First-principles data

| Crystal | Case | Functional | Remark | O 1s BE shift (initial state only) vs. mean O BE of the defect-free film [eV] | Initial-state contribution to the O 1s binding energy shift, referenced to the same atom with no defect present [eV] |
|---|---|---|---|---|---|
| amorphous InGaZnO4 of low density (4.75 g/cm³) | O atom (neighbours Zn at 1.85 Å (which has 3 O), Zn at 1.93 Å (4 O), In at 2.04 Å (4 O); 2.91 Å from the defect) at an O vacancy (charge 0; the missing O was bonded to 1 In and 1 Ga; nearest metals In at 1.6 Å, Ga at 1.6 Å, In at 3.2 Å, Zn at 3.6 Å and Ga at 3.8 Å) | DFT-r2SCAN | not checked against measurements; a learned potential made the glass; with the core hole its sign may differ | 0.39 | 0.29 |